Computed values

- TlIn₂ (P6/mmm, #191), at the lattice parameters of TlBi₂: r2SCAN (remark: doubtful: differences from other cells or methods may come from unequal k-meshes, smearings or other settings; without LO-TO splitting) highest phonon wavenumber at q = 0 (without LO–TO splitting) 67 cm⁻¹
- GaBNAs (P-6m2): r2SCAN+D3(BJ) average electron effective mass 0.11 m₀